First-principles data

Formula	Symmetry	Functional	Theoretical band gap [eV]
Zn2ScSbO6	No. 146	G0W0 with spin-orbit coupling	4.95